| Compound | Space group | Functional | Energy of formation [eV per atom] |
|---|---|---|---|
| Fe3AsO6 | P1 | r2SCAN | -1.43 |
| cesium gadolinium sulfide (Cs5GdS4) | No. 114 | PBE | -1.27 |